[GGA-PBEsol] Ba2TaRuO6 in P4/mmm, no. 123, -3% uniaxial strain along [100] (remark: doubtful): average volume per atom = 13.0 Å^3/atom
[r²SCAN] MgCdBr4, sheet: electron affinity (EA) = 3.46 eV
[Tersoff (force field)] GeSi3 in R3m, no. 160, at 4 GPa: average volume per atom = 19.8 Å^3/atom
[HSE06@PBE] rock-salt calcium sulfide, at 2 GPa: calculated energy band gap = 3.52 eV; vs measured: CaS (Fm-3m) at ambient pressure: band gap 4.4 eV (indirect)
[GGA-PBEsol] Ag4Rh2HgSi in R3m, no. 160, on the lattice of Li4Rh2HgSi: electronic density of states near the Fermi level (within about 0.2 eV) = 0.428 states/eV per atom
[PET-OMat-S (machine-learned potential)] Sc2In2AlBN6 in Cm: formation energy = -0.85 eV/atom
[WC] KLiNb2O6 in R3: CBM effective mass = 1.18 mₑ
[PBE0@PBE] K3TaO8 in I-42m, no. 121: calculated energy band gap = 6.32 eV